Computed values

RbAu₂PSe₄ (I222) by r2SCAN => enthalpy of formation -0.44 eV/atom
Ba₄RhP (barium rhodium phosphide) (C2/m), (001) biaxial strain, ε = +1.6% by PBEsol => density of states within about 0.2 eV of the Fermi energy 0.741 states/eV per atom, elastic strain energy 1.221 meV/atom, average in-plane normal stress (+ tensile, − compressive) 0.306 GPa
NaPbRhH6 (F-43m) by BEEF-vdW => enthalpy of formation -0.03 eV/atom
ordered ScSe₀.₂S₀.₈ (Immm), -0.5% [100] uniaxial strain by HSEsol => density of states within about 0.2 eV of the Fermi energy 0.420 states/eV per atom, elastic strain energy 0.148 meV/atom, axial stress under uniaxial loading (tensile positive) -0.438 GPa
PH₄Br (P4/nmm) by rev-vdW-DF2 => hole effective mass (harmonic mean over directions) 1.982 m0
Sr₂CuPd₃P₄ (strontium copper palladium phosphide) (P4̄m2), +3% biaxial strain parallel to (001), zero out-of-plane strain by PBEsol (remark: doubtful) => density of states within about 0.2 eV of the Fermi energy 0.394 states/eV per atom, elastic strain energy 21.30 meV/atom
As₂S₂Se (R3m) by HLE17 (remark: doubtful) => hole effective mass (harmonic mean over directions) 0.607 m0
V₄CrMn intermetallic (P4/mmm) by TPSS => density of states within about 0.2 eV of the Fermi energy 0.850 states/eV per atom
Na₂HgSiSSe₃ (Cm), same cell size and shape as Ag₂HgSiSSe₃ by HSE06 => strong-absorption edge at α = 10 × 10⁴ cm⁻¹ 2.948 eV, reflectance R at λ = 589 nm 18.18 %, index of refraction at 589 nm 2.487, imaginary part of the refractive index at 589 nm 0.001, index of refraction at 193 nm 2.312, imaginary part of the refractive index at 193 nm 1.036
TaNb6 (I4/mmm), +0.8% biaxial strain in the (001) plane by HSE06 => V/N 17.9 A^3/atom
YRu₂Cd₃ intermetallic (P6/mmm), at 15 GPa by PBEsol => density of states within about 0.2 eV of the Fermi energy 0.856 states/eV per atom
SnHg₂Zn₃S₆ (tin mercury zinc sulfide) (C2) by r2SCAN (remark: doubtful: it includes the strain energy of another functional's geometry) => enthalpy of formation -0.44 eV/atom
Ba2HfOS3 (Immm) by LDA => computed Eg^dir 1.456 eV
Sc₂MnCuGe₄ (scandium manganese copper germanide) (Amm2) by r2SCAN => density of states within about 0.2 eV of the Fermi energy 0.382 states/eV per atom, spin polarization ratio near the Fermi energy -2.24 %, largest on-site spin moment 2.583 μB
CaZn₂O₃ (calcium zinc oxide) (Immm), at 15 GPa by HSE06 => longest center-to-vertex distance in the O coordination polyhedron 2.053 Å, dilatation ΔV/V -9.010 %
La3Y2LuO9 (P3m1) by PBEsol => V/N 14.5 A^3/atom